Computed values

trifluorosilane [No. 36], external pressure of 1.5 GPa | SevenNet-0+D3(BJ) (machine-learned potential) | lowest optical-branch frequency at the BZ center (negative for an imaginary mode) 29.61 cm⁻¹
O3-MoLiO₂, external pressure of 4 GPa | revTPSS | cell volume per atom 8.8 Å³ per atom